At the CCSD(T)//ωB97X-D3(BJ) level, the gas-phase dissociative ionization e⁻ + Rh(C2H4)(CO) → Rh(C2H4)⁺ + CO + 2 e⁻ (remark: not checked against measurements) shows a thermochemical threshold E_th(0 K) of 8.89 eV.

According to r²SCAN+rVV10, the reaction N-H* + SiMe3(NMe2) → N-SiMe3* + HNMe2 (first ligand exchange) on GaN(101̄0) passivated with NH₂ on Ga and H on N, one on each top-layer atom (0.99 nm² supercell) has a R(H-N) in the transition-state geometry, new bond of 1.17 Å, a R(Si-N) in the transition-state geometry, new bond of 2.22 Å, a d(N–H) at the TS (bond cleaved) of 1.42 Å, a d(Si–N) at the TS (bond cleaved) of 1.93 Å and a lower-bound estimate of the transition structure's imaginary frequency of 741 1/cm.

At the ωB97M-V//ωB97X-D3(BJ) level, the gas-phase dissociative electron attachment e⁻ + Bi(NH2) → Bi + NH2⁻ (remark: not checked against measurements) shows a thermochemical threshold E_th(0 K) of 1.40 eV.

According to LAK on r²SCAN geometries, an O atom (bonded to 2 In and 2 Zn; 3.32 Å from the defect) at an O vacancy holding one H (charge +1; as H on metal; the missing O was bonded to 3 In and 1 Ga; nearest metals In at 2.0 Å, In at 2.2 Å, In at 2.3 Å, Ga at 2.8 Å and Zn at 3.2 Å) in amorphous indium gallium zinc oxide with an atomic ratio of In:Ga:Zn = 3:1:2 (remark: such values missed their lab check; a learned potential made the glass; the sign means little, as η is near 1) has a C_Q (e²qQ/h) of ¹⁷O of 2.43 MHz.

At the r²SCAN+rVV10 level, MoO2Cl2 adsorbed on a full inhibitor layer of hexafluoroacetylacetone (enol) (bound by Hhfac → C5HO2F6* + ½ H2; 2.6 per nm²), less one molecule per cell, on bare molybdenum(110) (surface cell area 1.54 nm²) shows an interatomic distance of the closest molecule–surface molybdenum–molybdenum pair of 2.71 Å, a d_min(O_molecule–Mo_surface) of 2.00 Å, an elevation of the precursor's Mo above the highest non-hydrogen atom of the undisturbed layer of -2.2 Å and a Bader net charge of the adsorbate of -1.46 e.

At the PBEsol at r²SCAN's lattice level, F on C's site next to P on C's site in 4H-SiC (P63mc) (4H polytype, charge +1, C1 symmetry, atom: the defect's F, with 1 Si as neighbours) shows a highest local vibrational mode (LVM) frequency with only this atom allowed to move of 400 1/cm.

According to HSE06 hybrid DFT, V_O + N near the interface of a-Al₂O₃ on bixbyite In₂O₃(001) (at a depth of 0.1 Å in amorphous Al₂O₃ from interface 1) (remark: one site in one model; a metastable level; this method missed its lab check) has a charge-transition level (0/-1) above the valence band edge of bixbyite In₂O₃ of 1.79 eV.

At the r²SCAN+rVV10 level, the reaction In (adatom) + Al (top layer) → In (top layer) + Al (adatom) (incorporation of an adatom) on clean AlN(10-10) (1.23 nm² cell) shows a mean length of the bonds between the indium adatom and neighbouring substrate atoms of 3.01 Å.

At the HSE06 hybrid DFT level, F on O's site in amorphous InGaZnO4 (Fermi level at the conduction band minimum, against ½F2 and ½O2) (remark: a learned potential made the glass; not checked against measurements; some sites trap no further electrons) shows a standard deviation of the site-dependent formation energy for the charge state q = +1 of 0.32 eV.

At the one-shot HSE06 on r²SCAN+rVV10 orbitals and geometries level, an unsupported 6-cation-layer (001) slab cleaved from ferroelectric o-ZrO₂ (Pca21) (polar axis c, with 2 × (O added as a peroxide) on each face per 27 Å² cell, faces named by its polarization as cut) (remark: not checked against measurements; the film left that phase as it relaxed, and what it became depends on the search; rough, as the bare film leaves this phase) shows a ΔE per O added as peroxide (from bare film + O₂, ΔE < 0 favourable) of 0.280 eV.

At the DD-r²SCAN level, Cu replacing Hf (Cu_Hf) in baddeleyite-type HfO₂ (total magnetic moment 2 μB for q = +1 and 1 μB for q = 0) (remark: the same atoms are lower as another defect; the spin is unsure; from an extrapolated curve; such values missed their lab check) shows a reorganization energy in charge state +1, from the optimized geometry of charge state 0 of 1.06 eV and a Huang–Rhys factor on the q = +1 potential energy surface, starting from the q = 0 structure of 35.

At the DFT (PBEsol) level, B_i at the (101) twin in C54 TiSi₂ (1 solute atom per 0.80 nm², axes chosen with a < b < c) (remark: not checked against measurements) shows a solute-induced change in the work of separation per solute atom in the Rice-Wang model, lowest-energy site on either fracture surface (negative = embrittling) of -1.27 eV.

At the DFT-LDA level, perovskite-phase SrTiO₃ with 1 yttrium and 1 niobium co-substituted for titanium in every 4 formula units (lowest-energy config. found, stress = 0, SG P1, pseudocubic a ≤ b ≤ c) (remark: not checked against measurements; omits the quantum motion that keeps real SrTiO3 non-polar; includes local shifts around the defects) shows a site-averaged Ti polar displacement δ_a of 0.111 Å, a site-averaged Ti polar displacement δ_b of 0.125 Å and a mean polar off-centring of titanium along the c axis of 0.063 Å.

At the ωB97M-V/SMD//B3LYP-D4 level, the third intermediate in the aqueous cleavage of the Si-N bond of Si(NH2)2(OH)-NHSiH3 (a cluster model of silicon nitride) by F⁻ with NH4⁺ (3 further explicit waters, etchant at 1 mol/L, its parts already together, associative path; at this point: adduct) shows a Wiberg bond order between the central Si and the leaving N of 0.74, a charge of the central Si in Knizia's intrinsic atomic orbital scheme of 1.77 e, a q_IAO(leaving N) of -1.18 e and a Wiberg bond index of the newly formed Si–F bond of 0.46.

At the scalar-relativistic MP2 level, an isolated pair of neutral B and Al atoms (lowest electronic state found, head-on collision, by centre-of-mass energy) (remark: not checked against measurements) shows a r_min at 1000 eV of 0.259 Å and a r_min at 3000 eV of 0.1388 Å.

At the LAK on r²SCAN geometries level, an O atom (bonded to 2 In, 1 Ga and 1 Zn; 2.62 Å from the defect) at interstitial H (charge -1; as H on metal; nearest metals Zn at 1.8 Å, In at 1.8 Å, Ga at 2.5 Å, Ga at 3.1 Å and In at 3.2 Å) in amorphous In-Ga-Zn oxide (In:Ga:Zn = 2:2:1) (remark: such values missed their lab check; a learned potential made the glass; usually not the lowest form at this charge; the sign means little, as η is near 1) shows a C_Q (e²qQ/h) of ¹⁷O of 2.45 MHz.

At the harmonic transition-state theory on RPBE//rev-vdW-DF2 level, the reaction Ti(CH3CH(CH3)O)(NH)* → Ti(CH3CH(CH3)OH)N* on N/Ti-terminated TiN(100) shows a log10 of the rate constant of the forward reaction in s⁻¹ at 200 °C of -8.3, a log10 of the rate constant of the forward reaction in s⁻¹ at 300 °C of -4.6, a log10 of the rate constant of the forward reaction in s⁻¹ at 400 °C of -2.0 and a common logarithm of the rate constant of the back reaction in s⁻¹ at 300 °C of 10.6.

At the HSE06-D3(BJ)//r²SCAN+rVV10 level, the reaction O-[C4H12NSi]* + MoCl5 → O-MoCl4* + [C4H12NSi]Cl at a full inhibitor layer of bis(dimethylamino)dimethylsilane (bound by SiMe2(NMe2)2 + H* → SiC4H12N* + C2H7N; 0.7 per nm²) on methylated a-SiO₂ (SiOCH model) with 2.8 Si-CH₃ and 1.4 OH per nm² (surface cell area 1.45 nm²) (remark: not checked against measurements; its electronic state is in doubt; one patch of a glass that a learned potential made; the adsorbed precursor is ionized, so this holds only at about one per cell; the slab may have a lower form) shows a barrier height measured from the adsorbed state of 2.97 eV.

According to transition-state theory on r²SCAN+rVV10, the reaction Ta-O + NH3 → Ta-NH2 + H-O of one molecule with one Ta-O bond in glassy Ta₂O₅ (attack on Ta bonded to 6 O, cleaving one typical 2.07 Å bond to O that links 3 Ta, at 106° and 106° to that bond) (remark: not checked against measurements; a learned potential made the glass; other bonds change too; may be several orders of magnitude too high; the search is unsure in glasses with a metal; includes the molecule's move from another atom, where it may react more easily; rough, as the saddle's unstable mode wasn't resolved; the attacked bond doesn't fully break; a higher saddle may lie on the way; no tunnelling or back reaction) has an intrinsic rate constant at 25 °C with the molecule in place at the bond (log10 of the value in s⁻¹) of -7.9.

According to r²SCAN-D4//ωB97X-D3(BJ), the gas-phase dissociative ionization e⁻ + SH(OMe) → SH⁺ + OCH3 + 2 e⁻ (remark: not checked against measurements) has a thermochemical threshold E_th(0 K) of 12.67 eV.

According to r²SCAN with HSE06 band edges, Zr replacing Dy (Zr_Dy) in bixbyite Dy₂O₃ (site 8a, first coordination shell 6 × O, average site–O distance 2.28 Å) (remark: a further charge may be stable; this method missed its lab check) has a max. stable charge state q of 1 e and a lowest thermodynamically stable charge state of 0.00 e.

At the r²SCAN+rVV10 level, an O atom (bonded to C and Si; one of 3 alike) of gaseous trimethoxy(phenyl)silane (SiPh(OMe)3) (isolated-molecule calculation) shows an O–C bond length of 1.42 Å and an O–Si bond length of 1.63 Å.

At the B2GP-PLYP-D3(BJ)//ωB97X-D3(BJ) level, gaseous Rh(acac)(chd) (name: (acetylacetonato)(1,3-cyclohexadiene)rhodium) (remark: not checked against measurements) shows a vertical ionisation energy (VIE) of 7.48 eV, an adiabatic ionization energy of 7.29 eV, an adiabatic electron affinity (EA_a) of 0.00 eV and a vertical electron detachment energy of the anion of 0.66 eV.

At the transition-state theory on rev-vdW-DF2//r²SCAN+rVV10 level, the reaction HfCpCl3 → Hf(C5H5)Cl2* + Cl* (HfCpCl3 = trichloro(cyclopentadienyl)hafnium) at a full inhibitor layer of acetic acid (bound by AcOH → C2H3O2* + ½ H2; 7.6 per nm²), less one molecule per cell, on bare ruthenium(0001) (at a gas pressure of 10 Pa, in a 1.57 nm² simulation cell) (remark: not checked against measurements; from a constrained structure, not a true saddle; the final products' energy is unknown; the inhibitors move aside, over an unknown barrier; with estimated vibrations) shows a log10 of the net turnover frequency in s⁻¹ at 150 °C, neglecting competing reactions of -36.1, a log10 of the net turnover frequency in s⁻¹ at 250 °C, neglecting competing reactions of -29.6 and a log10 of the net turnover frequency in s⁻¹ at 350 °C, neglecting competing reactions of -25.2.

According to rev-vdW-DF2, C in place of one Si atom in the top plane of the Si-terminated NbSi2(10-12) surface (C relaxes off the site) has a height of C relative to the top atomic plane of the clean surface of -0.47 Å, an off-centre displacement of the carbon atom of 1.94 Å, a C–Si nearest-neighbour distance of 1.85 Å, a C–Nb nearest-neighbour distance of 2.27 Å, a net Bader charge of C of -2.03 e and a Δr_max (host atoms) of 0.39 Å.

According to DFT (PBEsol), a 6-atom Pd cluster on bare tetragonal W2N(001), of the β-Mo2N type (lowest flat-lying form) (remark: the surface is metastable, as it has a lower form; the flat form isn't level) has a smallest Pd-Pd separation within the cluster of 2.58 Å, a nearest-neighbor distance to a surface N atom of 2.17 Å, a Bader charge transfer from the cluster to the support (positive when the cluster loses electrons) of -2.23 e, a net Hirshfeld spin moment of the cluster of 0.0 Bohr magnetons and a cluster–substrate binding energy excluding the relaxation of the detached cluster (positive = bound) of 19.43 eV.

According to HSE06 hybrid DFT, substrate-free 1L 2H-WS₂ with one Br adatom (remark: a charge is only barely stable; such values missed their lab check) has a trap level E_t − E_v (1+/0) of 0.06 eV, a trap depth E_c − E_t (1+/0) of 2.30 eV and a (+1/0) charge transition level relative to the vacuum level of -6.05 eV.

At the DFT (PBEsol) level, Ce-alloyed polar Pca2₁ Hf₀.₅Zr₀.₅O₂ with Ce on 6.25% of cation sites ((111) layer under equibiaxial strain of -2%, one Hf₁₅Zr₁₅Ce₂O₆₄ special quasi-random cell, domain-wall-free polarization reversal through the tetragonal phase) (remark: not checked against measurements) shows an energy barrier for polarization reversal of 46.2 meV per formula unit, an energy difference between the reversed and initial states at fixed dopant positions of 8.9 meV per formula unit and a half of the polarisation reversal 2P_s along the c-axis of 55.4 μC cm⁻².

According to harmonic transition-state theory on optB88-vdW//rev-vdW-DF2, the reaction CH3C(CH3)NCCH3* → CH3C(CH2)NCCH3* + H* on Al-terminated θ-CuAl2(001) (remark: the same calculation in rev-vdW-DF2 missed its lab check on barriers) has a log10 of the rate constant of the forward reaction in s⁻¹ at 200 °C of 4.0, a log10 of the rate constant of the forward reaction in s⁻¹ at 300 °C of 5.5, a log10 of the rate constant of the forward reaction in s⁻¹ at 400 °C of 6.5 and a log10 of the reverse rate constant in s⁻¹ at 300 °C, per site at unit coverages of 5.3.

According to r2SCAN meta-GGA, an O atom (bonded to 3 Ga; 3.24 Å from the defect) at interstitial H (charge -1; as H on metal; nearest metals Ga at 1.6 Å, Ga at 2.3 Å, Ga at 2.6 Å, Ga at 2.7 Å and Ga at 3.1 Å) in amorphous Ga2O3 (remark: not checked against measurements; a learned potential made the glass; usually not the lowest form at this charge; includes a lasting rearrangement of the glass; without the cell's charged background, about 0.2 eV higher per unit of positive charge; with the core hole its sign may differ) has an initial-state O 1s core-level binding energy shift relative to the O average in the defect-free film of 0.67 eV and a defect-induced initial-state shift in the O 1s binding energy of the same atom of 0.35 eV.

At the r²SCAN+rVV10 level, monoclinic P21/c HfO₂ with 6.25% cation-site Ba doping and 3.12% of O sites vacant for charge compensation (+2% biaxial strain relative to the polar phase's (001) plane, lowest-energy orientation for this phase, one Hf₃₀Ba₂O₆₂ SQS cell) (remark: not checked against measurements; the monoclinic phase is strongly distorted) shows a minimum pseudocubic lattice parameter of 5.114 Å, an intermediate-length cell edge in the pseudocubic setting of 5.144 Å and a long-axis lattice parameter of the pseudocubic cell of 5.384 Å.

According to HSE06 hybrid DFT, a substitutional Pt impurity (Pt_Si) in Si (charge +1, spin 1/2, about C3v symmetry, nucleus: Si with 4 Si at 2.35 to 2.36 Å, 3.8 Å from the atom with the most spin, mean of 3 alike) (remark: the isotropic part lacks core polarization) has a ²⁹Si a_iso of -16.4 MHz and an anisotropic HF interaction constant b for ²⁹Si (defined by A∥ = a + 2b) of -4.05 MHz.